Computed values

PBEsol predicts that trigonal AlGaN2 (#156) ([0001] axis strained by +2%, remaining dimensions unchanged) has a mean nearest-neighbor separation of 1.925 Å, a shortest N nearest-neighbour distance of 1.914 Å and a longest N bond length in the first coordination shell of 1.985 Å.
PBE predicts that cubic Zn2Ta (#227) (at the lattice parameters of HfZn2) has a mean nearest-neighbor separation of 2.748 Å and a Ta-site bond length averaged over the 16 nearest neighbours of 3.081 Å.
PBE predicts that trigonal Ga2NAs (#156) (shear strain of +3% between the [11-20] and [1-100] directions) has a mean nearest-neighbor separation of 2.135 Å, a shortest Ga nearest-neighbour distance of 1.964 Å and a longest Ga bond length in the first coordination shell of 2.447 Å.
PBEsol predicts that orthorhombic Pt2GeSi (#31) ([010] axis strained by +1.5%, remaining dimensions unchanged) has a mean nearest-neighbor separation of 2.467 Å, a shortest Ge nearest-neighbour distance of 2.508 Å and a longest Ge bond length in the first coordination shell of 2.981 Å.
PBEsol gives orthorhombic AlRhCu (#47) (at the lattice parameters of RuRhAl) a mean nearest-neighbor separation of 2.502 Å and a Cu-site bond length averaged over the 10 nearest neighbours of 2.783 Å.
PBEsol gives a 2D sheet of indium monosulfide (in-plane εxx = εyy = +6%) a mean nearest-neighbor separation of 2.577 Å, a z_max − z_min of the atomic positions of 4.897 Å, a shortest S nearest-neighbour distance of 2.577 Å and a longest S bond length in the first coordination shell of 2.577 Å.
rev-vdW-DF2 predicts that monoclinic Zn2SnMgO4 (#8) ([001] axis strained by +4.5%, remaining dimensions unchanged) has a mean nearest-neighbor separation of 2.041 Å, a shortest Sn nearest-neighbour distance of 2.145 Å and a longest Sn bond length in the first coordination shell of 2.348 Å.
r2SCAN predicts that BaNaP6 (Cm) (+3.38% shear strain between [001] and [010]) has a mean nearest-neighbor separation of 2.402 Å and a shortest Ba nearest-neighbour distance of 3.157 Å.
r2SCAN gives orthorhombic CsAsI4 (#65) (at the lattice parameters of CsScI4) a mean nearest-neighbor separation of 3.023 Å and an As-site bond length averaged over the 6 nearest neighbours of 2.907 Å.
r2SCAN predicts that orthorhombic Ti3NbSi2Ge2 (#47) ([001] axis strained by +2%, remaining dimensions unchanged) has a mean nearest-neighbor separation of 2.628 Å, a shortest Ti nearest-neighbour distance of 2.613 Å and a longest Ti bond length in the first coordination shell of 3.000 Å.
PBEsol predicts that rhombohedral CSn3O8 (#160) (at the lattice parameters of CTi3O8) has a mean nearest-neighbor separation of 1.629 Å and a Sn-site bond length averaged over the 4 nearest neighbours of 1.858 Å.
r²SCAN+D3(BJ) gives trigonal SnHfS4 (#156) (shear strain of +0.75% between the [1-100] and [11-20] directions) a mean nearest-neighbor separation of 2.546 Å, a shortest S nearest-neighbour distance of 2.534 Å and a longest S bond length in the first coordination shell of 2.568 Å.
PBE+D3(BJ) predicts that tetragonal SnCaF4 (#129) (at the lattice parameters of CaGeF4) has a mean nearest-neighbor separation of 2.214 Å and a Sn-site bond length averaged over the 5 nearest neighbours of 2.186 Å.
PBEsol gives hexagonal diamond silicon ([1-100] axis strained by +1%, remaining dimensions unchanged) a mean nearest-neighbor separation of 2.355 Å, a shortest Si nearest-neighbour distance of 2.355 Å and a longest Si bond length in the first coordination shell of 2.370 Å.
PBEsol gives trigonal VGaRb4F12 (#164) ([0001] axis strained by +3%, remaining dimensions unchanged) a mean nearest-neighbor separation of 2.050 Å, a shortest Rb nearest-neighbour distance of 2.699 Å and a longest Rb bond length in the first coordination shell of 2.961 Å.
PBEsol gives In2PbP2 (Cmcm) (+1.6% uniaxial strain along [100], other dimensions held) a mean nearest-neighbor separation of 2.579 Å, a shortest In nearest-neighbour distance of 2.640 Å and a longest In bond length in the first coordination shell of 3.277 Å.
PBE gives rhombohedral Nb3TaC3 (#160) (+1.5% equibiaxial strain in (0001), other strain components zero) a mean nearest-neighbor separation of 2.217 Å, a shortest Ta nearest-neighbour distance of 2.162 Å and a longest Ta bond length in the first coordination shell of 2.162 Å.
PBE gives trigonal BiInAu2Co (#156) (at the lattice parameters of CoAu2InSb) a mean nearest-neighbor separation of 2.767 Å and a Bi-site bond length averaged over the 11 nearest neighbours of 3.177 Å.
PBEsol predicts that orthorhombic ReMoS2Te2 (#44) (+2% equibiaxial strain in (001), other strain components zero) has a mean nearest-neighbor separation of 2.494 Å, a shortest Mo nearest-neighbour distance of 2.344 Å and a longest Mo bond length in the first coordination shell of 2.344 Å.
r2SCAN gives orthorhombic Te6O11Br2 (#63) (shear strain of +1.5% between the [001] and [010] directions) a mean nearest-neighbor separation of 2.033 Å, a shortest O nearest-neighbour distance of 1.900 Å and a longest O bond length in the first coordination shell of 2.051 Å.
PBE+D3(BJ) predicts that hexagonal MgPbSSe (#187) (at the lattice parameters of PbCdSSe) has a mean nearest-neighbor separation of 2.588 Å and a Mg-site bond length averaged over the 4 nearest neighbours of 2.682 Å.
PBEsol gives monoclinic SnGe3Te4 (#8) (+2.4% equibiaxial strain in (001), other strain components zero) a mean nearest-neighbor separation of 2.858 Å, a shortest Ge nearest-neighbour distance of 2.818 Å and a longest Ge bond length in the first coordination shell of 3.261 Å.
PBE+D3(BJ) gives monoclinic Bi2Sb2Se3STe2 (#6) (shear strain of +0.75% between the [100] and [010] directions) a mean nearest-neighbor separation of 2.847 Å, a shortest Se nearest-neighbour distance of 2.810 Å and a longest Se bond length in the first coordination shell of 2.886 Å.
PBEsol gives Cu2AgSn (Fm-3m) (on the lattice of Cu2NiSn) a mean nearest-neighbor separation of 2.588 Å and an Ag-site bond length averaged over the 8 nearest neighbours of 2.588 Å.
PBEsol predicts that monoclinic AlScY6N8 (#12) (+1% equibiaxial strain in (001), other strain components zero) has a mean nearest-neighbor separation of 2.356 Å, a shortest N nearest-neighbour distance of 2.254 Å and a longest N bond length in the first coordination shell of 2.429 Å.
LDA predicts that MnP-type nickel monosilicide (shear strain of +2.25% between the [010] and [100] directions) has a mean nearest-neighbor separation of 2.242 Å, a shortest Si nearest-neighbour distance of 2.242 Å and a longest Si bond length in the first coordination shell of 2.668 Å.
PBE gives Ti2VCN2 (P-3m1) (+1.6% uniaxial strain along [0001], other dimensions held) (remark: doubtful) a mean nearest-neighbor separation of 2.119 Å, a shortest Ti nearest-neighbour distance of 2.141 Å and a longest Ti bond length in the first coordination shell of 2.145 Å.
PBE gives alpha-germanium nitride ([0001] axis strained by +2%, remaining dimensions unchanged) a mean nearest-neighbor separation of 1.861 Å, a shortest Ge nearest-neighbour distance of 1.855 Å and a longest Ge bond length in the first coordination shell of 1.883 Å.
PBEsol gives a 2D sheet of TiSeTe a mean nearest-neighbor separation of 2.614 Å, a z_max − z_min of the atomic positions of 3.388 Å, an a of 3.542 Å and a Ti-site bond length averaged over the 6 nearest neighbours of 2.661 Å.
PBE predicts that rhombohedral titanium orthosilicate (#166) (at the lattice parameters of HfSiO4) has a mean nearest-neighbor separation of 1.754 Å and a Ti-site bond length averaged over the 4 nearest neighbours of 1.861 Å.
PBEsol gives monoclinic Ge2Bi2SeTe4 (#8) (+3% equibiaxial strain in (001), other strain components zero) a mean nearest-neighbor separation of 2.816 Å, a shortest Se nearest-neighbour distance of 2.805 Å and a longest Se bond length in the first coordination shell of 3.119 Å.
PBE predicts that a 2D sheet of Sb2TaNbS8 (in-plane εxx = εyy = -1%) has a mean nearest-neighbor separation of 2.494 Å, a z_max − z_min of the atomic positions of 2.930 Å, a shortest Ta nearest-neighbour distance of 2.442 Å and a longest Ta bond length in the first coordination shell of 2.493 Å.